Computed values

Formula, Symmetry, System, Method, Remark, Result
corundum (Al₂O₃), -, "substitutional hafnium on the aluminum site, in its lowest form at each charge", DD-r²SCAN, not checked against measurements, "relaxation volume in charge state -1 with the Fermi level at the valence band maximum 16.7 Å³; relaxation volume for q = -1, EF at the CBM 8.6 Å³; strain derivative of the defect formation energy, dE_f/dε, for biaxial tension in the (001) plane, q = -1, EF at the VBM -652 meV/%; ∂E_form/∂ε for [100] uniaxial loading with free lateral relaxation, tensile strain positive, charge -1, Fermi energy at the VBM -230 meV/%"
zinc-blende SiGe, F-43m, "C on Si's site, an ordered alloy, in its lowest form at each charge", DD-r²SCAN, the same atoms are lower as another defect; not checked against measurements, "Ω_rel at q = 0 -22.1 Å³; strain derivative of the formation energy in charge state 0 under tensile biaxial strain in the (001) plane 156 meV/%; strain derivative of the defect formation energy under uniaxial tension along [110], charge state 0 75 meV/%"
monoclinic InGaZnO₄, P2/m, "iron interstitial, with its cations ordered, in the lowest form on its migration path", GGA-PBEsol, not checked against measurements, "relaxation volume in charge state +3 with the Fermi level at the valence band maximum 24.1 Å³; relaxation volume for q = +3, EF at the CBM 34.1 Å³"
bcc Fe, -, substitutional phosphorus, GGA-PBEsol, the same calculation in RPBE missed its lab check, "defect relaxation volume -1.2 Å³; strain derivative of the formation energy under tensile biaxial strain in the (110) plane 20 meV/%; slope of defect formation energy vs. axial tensile strain, uniaxial stress in the [100] direction 5 meV/%"